First-principles data

Li2Cd2Ag (P4/m), 1 + 1 superlattice by PET-MAD-S 1.6 (machine-learned potential) → bulk modulus K 42 GPa